Crystal, System, Method, Remark, Result
SiO2/Si(001) stack compressed biaxially by 1.5%, Si atom (bonded to 3 O at 1.62 to 1.64 Å and 1 Si at 2.39 Å; 1.5 Å from the defect's centre; 1.3 Å into the amorphous SiO2 from the interface) at an O vacancy (charge 0; 2.7 Å into the amorphous SiO2 from the interface) in a stack, r2SCAN ΔSCF on HSE06 geometries, atoms' shifts narrowly missed their lab check; one small model of the interface; the frozen core made Si's shifts 12% too large in test molecules, "ΔBE (Si 2p, same atom, with defect minus without) -0.67 eV"
Si4O5N2 layer on the (001) surface of silicon, "Si atom (bonded to 1 P at 2.26 Å and 3 Si at 2.36 to 2.39 Å; bonded to the added P; 2.1 Å into the Si from the interface) at a Si dangling bond (backed by three Si, a centre of the Pb family) with P in place of the Si (charge 0; 0.9 Å into the Si from the interface) in a stack", r2SCAN ΔSCF on HSE06 geometries, atoms' shifts narrowly missed their lab check; one small model of the interface; the frozen core made Si's shifts 12% too large in test molecules, "ΔBE (Si 2p, same atom, with defect minus without) 0.44 eV"
SiO2 on Si0.75Ge0.25(001) strained to Si, Si atom (bonded to 3 Si at 2.37 to 2.38 Å; 3.8 Å from the defect's centre; 1.7 Å into the Si0.75Ge0.25 from the interface) at a Si vacancy (charge 0; 2.0 Å into the Si0.75Ge0.25 from the interface) in a stack, PBEsol ΔSCF on HSE06 geometries, atoms' shifts narrowly missed their lab check; one small model of the interface; the alloy is an ordered stand-in; atoms move off their sites; the frozen core made Si's shifts 12% too large in test molecules, "ΔBE (Si 2p, same atom, with defect minus without) -0.64 eV; Si 2p core-level shift in the initial-state approximation, with respect to the same atom in the absence of the defect -0.48 eV; Si 2p chemical shift due to final-state effects, relative to the same atom in the defect-free system -0.16 eV"
HfO2/SiO2 on strained Si0.75Ge0.25(001) lattice-matched in plane to Si, "Si atom (bonded to 1 F at 1.68 Å, 1 O at 1.69 Å, 2 Si at 2.47 to 2.61 Å and 1 Ge at 2.47 Å; bonded to the added F; 0.1 Å into the amorphous SiO2 from the Si0.75Ge0.25/SiO2 interface at the channel's upper face) at an O vacancy with added F (charge -1; 0.6 Å into the amorphous SiO2 from the Si0.75Ge0.25/SiO2 interface at the channel's upper face) in a stack", r2SCAN ΔSCF on HSE06 geometries, atoms' shifts narrowly missed their lab check; one small model of the interface; the alloy is an ordered stand-in; the frozen core made Si's shifts 12% too large in test molecules; includes this model's interface dipole, shift in the silicon 2p core-electron binding energy from its mean inside the pristine Si0.75Ge0.25 1.35 eV
SiO2/4H-SiC stack with (0001) and (000-1) interfaces, Si atom (bonded to 3 C at 1.87 to 1.90 Å and 1 S at 2.27 Å; bonded to the added S; 0.8 Å into the 4H-SiC from the interface at the Si face (0001) of 4H-SiC) at a Si dangling bond (backed by three C) with added SH (charge 0; 0.8 Å into the amorphous SiO2 from the interface at the Si face (0001) of 4H-SiC) in a stack, HSE06 ΔSCF, atoms' shifts narrowly missed their lab check; one small model of the interface; the frozen core made Si's shifts 12% too large in test molecules, "ΔBE (Si 2p, same atom, with defect minus without) 0.98 eV"
SiO2/Si3N4, Si atom (bonded to 4 N at 1.65 to 1.80 Å; 2.8 Å from the defect's centre; 3.4 Å into the amorphous Si3N4 from the interface) at interstitial O (charge -2; 3.2 Å into the amorphous Si3N4 from the interface) in a stack, HSE06 ΔSCF, atoms' shifts narrowly missed their lab check; one small model of the interface; not converged with the cell's size; the frozen core made Si's shifts 12% too large in test molecules, Si 2p CLS vs. mean BE inside defect-free a-Si3N4 -1.41 eV
Si0.5Ge0.5 biaxially strained to match the underlying Si(001) substrate, Si atom (bonded to 3 Si at 2.33 to 2.35 Å and 1 Ge at 2.38 Å; 3.0 Å from the defect's centre; 0.7 Å into the Si0.5Ge0.5 from the interface) at interstitial H (charge +1; at the interface) in a stack, r2SCAN ΔSCF on HSE06 geometries, atoms' shifts narrowly missed their lab check; one small model of the interface; the frozen core made Si's shifts 12% too large in test molecules, shift in the silicon 2p core-electron binding energy from its mean inside the pristine Si0.5Ge0.5 0.30 eV
4H-silicon carbide, "Mg-Si pair (Mg_Si–Si_C), 4H polytype, charge 0, on the Si site with 4 C at 1.88 to 1.89 Å and the C site with 4 Si at 1.89 Å, atom: Si with 3 Si at 2.20 Å and 1 Mg at 2.44 Å, part of the defect", HSE06 ΔSCF on r2SCAN geometries, such values missed their lab check; the frozen core may make Si's shifts 10 to 20% too large, ΔE_B(Si 2p) relative to the perfect-crystal Si site average -1.50 eV
Al0.25Ga0.75N/Si3N4 heterostructure formed on the polar surfaces of Al0.25Ga0.75N, Si atom (bonded to 4 N at 1.70 to 1.78 Å; 3.4 Å from the defect's centre; 3.2 Å into the amorphous Si3N4 from the interface at the N face (000-1) of Al0.25Ga0.75N) at an N vacancy (charge +1; 4.0 Å into the amorphous Si3N4 from the interface at the N face (000-1) of Al0.25Ga0.75N) in a stack, r2SCAN ΔSCF on HSE06 geometries, atoms' shifts narrowly missed their lab check; one small model of the interface; the frozen core made Si's shifts 12% too large in test molecules, "ΔBE (Si 2p, same atom, with defect minus without) 1.01 eV"
Si3N4 layer on the (001) surface of silicon, "Si atom (bonded to 1 H at 1.48 Å, 1 N at 1.80 Å and 2 Si at 2.41 to 2.47 Å; bonded to the added H; 0.5 Å into the Si from the interface) at interstitial H (charge -1; 1.0 Å into the Si from the interface) in a stack", r2SCAN ΔSCF on HSE06 geometries, atoms' shifts narrowly missed their lab check; one small model of the interface; the frozen core made Si's shifts 12% too large in test molecules, Si 2p CLS vs. the average BE inside defect-free Si 0.13 eV
SiO2/GaN(1-100), Si atom (bonded to 4 O at 1.57 to 1.82 Å; 2.7 Å from the defect's centre; 5.3 Å into the amorphous SiO2 from the interface) at an O vacancy (charge +2; 4.3 Å into the amorphous SiO2 from the interface) in a stack, PBEsol ΔSCF on HSE06 geometries, atoms' shifts narrowly missed their lab check; one small model of the interface; the frozen core made Si's shifts 12% too large in test molecules; not converged with the cell's size, Si 2p CLS vs. mean BE inside defect-free a-SiO2 2.02 eV; initial-state contribution to the Si 2p core-level shift relative to the mean line position inside defect-free amorphous SiO2 2.12 eV
film of HfO2 on SiO2-covered Si(001), Si atom (bonded to 1 B at 2.05 Å and 3 Si at 2.38 to 2.39 Å; bonded to the added B; 1.7 Å into the Si from the Si/SiO2 interface at the channel's upper face) at a Si dangling bond (backed by two Si and one O) with B in place of the Si (charge 0; 1.0 Å into the Si from the Si/SiO2 interface at the channel's upper face) in a stack, HSE06 ΔSCF, atoms' shifts narrowly missed their lab check; one small model of the interface; the frozen core made Si's shifts 12% too large in test molecules, Si 2p CLS vs. the average BE inside defect-free Si -0.14 eV
monoclinic HfO2(001) film on an amorphous SiO2 substrate, Si atom (bonded to 3 O at 1.67 to 1.74 Å and 1 Hf at 2.82 Å; 1.3 Å from the defect's centre; 0.7 Å into the amorphous SiO2 from the interface) at an O vacancy (charge 0; 0.6 Å into the amorphous SiO2 from the interface) in a stack, HSE06 ΔSCF, atoms' shifts narrowly missed their lab check; one small model of the interface; the frozen core made Si's shifts 12% too large in test molecules, "ΔBE (Si 2p, same atom, with defect minus without) -1.15 eV"